{"formula": "NaB3O5", "sg": "P21", "xc": "r2SCAN", "compression modulus [GPa]": 45}
{"formula": "monoclinic PdSr2Ge2O7", "sg": "C2/c", "case": "compare: mixture", "xc": "PBEsol", "PBEsol equilibrium volume [Å3/atom]": 14.20, "formation energy calculated with the PBEsol functional [eV/atom]": -2.028}
{"formula": "rhombohedral VRuBaF9", "sg": "R3m", "xc": "r²SCAN+rVV10", "mean atomic volume [Å3/atom]": 16.4}
{"formula": "monoclinic MnNiYLaO6", "sg": "P21", "xc": "r2SCAN", "computed band gap E_g [eV]": 1.84}
{"formula": "monoclinic CrFeLi2O4", "sg": "C2/c", "xc": "PBE", "E_form [eV/atom]": -1.82}
{"formula": "Ag3SbS3", "sg": "P63", "xc": "r²SCAN+rVV10", "magnetic moment per atom [μB per atom]": 0.00}
{"formula": "trigonal SnHf2S6", "sg": "P-3m1", "xc": "PBE", "mean atomic volume [Å3/atom]": 26.8}
{"formula": "antifluorite rubidium oxide", "xc": "r²SCAN+rVV10", "computed direct band gap [eV]": 2.49}